Simulation summary

Task: estimate the hybrid DFT (HSE06) result for Ag<sub>2</sub>AlBS<sub>4</sub>(101) (space group I-4) (Ag-terminated, with S beneath, from the bulk band edges).
Answer: VBM depth below vacuum 6.11 eV

Experimentally, Si (Fd-3m) has an ionisation energy of 5.188 eV (single crystal).
Q: What does hybrid DFT (HSE06) give for type-I clathrate silicon(211) (terminated by a half layer of Si, with Si, Si, 3 Si and 2 Si beneath, from the bulk band edges)?
A: The VBM depth below vacuum is 5.76 eV.

Q: What does hybrid DFT (HSE06) give for Co<sub>3</sub>Fe(PO<sub>4</sub>)<sub>4</sub>(010) (space group Pm) (terminated by 2 O, with Co<sub>2</sub>P<sub>2</sub>O<sub>4</sub> beneath, from the bulk band edges)?
A: The VBM depth below vacuum is 9.77 eV.

Task: estimate the hybrid DFT (HSE06) result for Mn(PO<sub>4</sub>)F(01-1) (space group P-1) (terminated by a half layer of O, with P, a half layer of O and 2 O beneath, from the bulk band edges).
Answer: VBM depth below vacuum 9.01 eV

Q: What does hybrid DFT (HSE06) give for delafossite copper tantalum nitride(01-12) (N-terminated, with CuTa beneath, from the bulk band edges)?
A: The VBM depth below vacuum is 5.59 eV.

Q: What does hybrid DFT (HSE06) give for the (010) surface of Ga7BN8 (space group Cm) (ending in Ga3BN4 over N, from the bulk band edges)?
A: The VBM depth below vacuum is 6.42 eV.

Task: estimate the hybrid DFT (HSE06) result for a (101) slab of silver zinc gallium selenide (AgZn<sub>2</sub>GaSe<sub>4</sub>) (space group I-42m) (terminated by a half layer of Ag, with Se beneath, from the bulk band edges).
Answer: VBM depth below vacuum 6.05 eV

Task: estimate the DFT (r2SCAN) result for the (100) surface of Ca2TiO4 (space group I4/mmm) (ending in Ca2TiO4 over Ca2TiO4, from the bulk band edges).
Answer: VBM depth below vacuum 5.06 eV